Computed values

Task: estimate the r2SCAN+rVV10 with PBEsol's Born charges and ε∞ result for Be-doped rock-salt MgO (1 Be replacing Mg in 16 formula units) ((001) film at -1% biaxial strain, space group Cm, pseudocubic axes a ≤ b, single domain at 0 K and fixed strain) (remark: this method missed its lab check; r2SCAN+rVV10 misses the rise in permittivity seen in real (Be,Mg)O films).
Answer: mean zero-frequency dielectric permittivity ε(0) 9.73, zero-frequency dielectric constant for E ⊥ film plane 10.7, a-axis static dielectric constant 9.26, static permittivity in the b direction 9.26 and static dielectric constant along c 10.7